## Rb4SeTe (#166), -3.6% (11-20) biaxial strain, out-of-plane dimension fixed
DD-RSH-CAM results
theoretical band gap: 3.88 eV

## CdHfN2 (#166)
HSE12 results
theoretical band gap: 3.25 eV